DFT results

We ran r2SCAN on HSE06 geometries on Al_Si-S_O in alpha-quartz SiO2 (charge 0, spin 1/2, about C1 symmetry, nucleus: O with 2 Si at 1.62 Å, 3.11 Å from the atom with the most spin) and found that its e²qQ/h for ¹⁷O is -5.12 MHz and its spin density integrated over the atom's Voronoi cell is 0.026 electrons.
When C_Al-La_Al in α-Al2O3 in #167 (charge -2, spin 1/2, about C1 symmetry, nucleus: O with 1 C at 1.43 Å and 3 Al at 1.89 to 2.07 Å, 1.43 Å from the atom with the most spin) is calculated with r2SCAN on HSE06 geometries, the e²qQ/h for ¹⁷O is -6.28 MHz and the spin density integrated over the atom's Voronoi cell is 0.056 electrons.
We ran r2SCAN on HSE06 geometries on Ca_Hf-Ti_Hf in monoclinic HfO2 (charge -1, spin 1/2, about C1 symmetry, nucleus: O with 1 Ti at 1.87 Å, 1 Hf at 2.12 Å and 1 Ca at 2.53 Å, 2.16 Å from the atom with the most spin) (remark: this charge is never the stable one) and found that its e²qQ/h for ¹⁷O is -5.78 MHz and its spin density integrated over the atom's Voronoi cell is 0.388 electrons.
We ran r2SCAN on HSE06 geometries on C_O-H_i in bixbyite In2O3 in #206 (charge 0, spin 1/2, about C1 symmetry, nucleus: O with 4 In at 2.18 to 2.25 Å and 1 H at 2.19 Å, 2.83 Å from the atom with the most spin) (remark: this charge is never the stable one) and found that its e²qQ/h for ¹⁷O is 1.32 MHz and its spin density integrated over the atom's Voronoi cell is 0.039 electrons.
We ran r2SCAN on HSE06 geometries on Ga_Hf-N_O in ordered Hf0.5Zr0.5O2 in #7 (polar orthorhombic phase, Hf and Zr in alternate (001) planes, charge +3, spin 1/2, on the O site with 1 Hf and 2 Zr at a mean 2.11 Å, about C1 symmetry, nucleus: O with 1 Ga at 1.88 Å, 2 Zr at 2.17 to 2.27 Å and 1 Hf at 2.25 Å, 2.83 Å from the atom with the most spin) and found that its e²qQ/h for ¹⁷O is -2.21 MHz and its spin density integrated over the atom's Voronoi cell is 0.013 electrons.
We ran hybrid DFT (HSE06) on La_Zr-H_i in zircon (ZrSiO4) (charge -1, spin 1/2, about C1 symmetry, nucleus: O with 1 Si at 1.60 Å and 2 Zr at 2.15 to 2.20 Å, 2.15 Å from the atom with the most spin) (remark: this charge is never the stable one; the sign means little, as η is near 1) and found that its e²qQ/h for ¹⁷O is -2.73 MHz and its asymmetry of the EFG tensor is 0.96.
When Rh_Ga in beta-Ga2O3 in #12 (charge +1, spin 1/2, on the Ga site with 6 O at a mean 2.00 Å, about Cs symmetry, nucleus: O with 3 Ga at 1.90 to 2.13 Å and 1 Rh at 1.98 Å, 1.98 Å from the atom with the most spin) is calculated with DD-PBE0 on HSE06 geometries (remark: the sign means little, as η is near 1), the e²qQ/h for ¹⁷O is 3.59 MHz.
We ran r2SCAN on HSE06 geometries on Cl_O-Ta_Zr in baddeleyite (ZrO2) (charge -1, spin 1/2, on the O site with 3 Zr at a mean 2.09 Å, about C1 symmetry, nucleus: O with 3 Zr at 2.12 to 2.18 Å and 1 Ta at 2.19 Å, 2.19 Å from the atom with the most spin) (remark: this charge is never the stable one) and found that its e²qQ/h for ¹⁷O is -0.81 MHz and its spin density integrated over the atom's Voronoi cell is 0.054 electrons.
We ran PBEsol on HSE06 geometries on Al_Y-H_i in cubic Y2O3 (charge +2, spin 1/2, on the Y site with 6 O at a mean 2.28 Å, about C1 symmetry, nucleus: O with 4 Y at 2.23 to 2.38 Å, 2.75 Å from the atom with the most spin) (remark: the sign means little, as η is near 1) and found that its e²qQ/h for ¹⁷O is -2.01 MHz.
We ran hybrid DFT (HSE06) on B_Si-Y_Hf in HfSiO4 in #141 (charge -1, spin 1/2, about Cs symmetry, nucleus: O with 1 B at 1.48 Å, 1 Hf at 2.20 Å and 1 Y at 2.44 Å, with the most spin) (remark: the sign means little, as η is near 1) and found that its e²qQ/h for ¹⁷O is 8.98 MHz and its asymmetry of the EFG tensor is 0.90.
We ran r2SCAN on HSE06 geometries on substitutional vanadium on the Ge site in rutile GeO2 in #136 (charge 0, spin 1/2, about D2h symmetry, nucleus: O with 3 Ge at 1.87 to 1.92 Å, 3.45 Å from the atom with the most spin, mean of 4 alike) and found that its e²qQ/h for ¹⁷O is 7.83 MHz and its spin density integrated over the atom's Voronoi cell is 0.002 electrons.
When Sb on Sn's site next to a vacancy of Sn in rutile SnO2 in P42/mnm (charge -2, spin 1/2, about C1 symmetry, nucleus: O with 2 Sn at 2.06 to 2.09 Å, with the most spin) is calculated with r2SCAN on HSE06 geometries (remark: not fully relaxed), the e²qQ/h for ¹⁷O is -12.8 MHz and the spin density integrated over the atom's Voronoi cell is 0.840 electrons.
When Sc_Mg-V_O in MgO (charge 0, spin 1/2, about C2v symmetry, nucleus: O with 6 Mg at 2.09 to 2.13 Å, 3.61 Å from the atom with the most spin, mean of 4 alike) is calculated with r2SCAN on HSE06 geometries, the e²qQ/h for ¹⁷O is -0.09 MHz and the spin density integrated over the atom's Voronoi cell is 0.010 electrons.